Calculated properties

DFT (r2SCAN) gives GdHO (P4/nmm) a calculated band gap of 2.0 eV.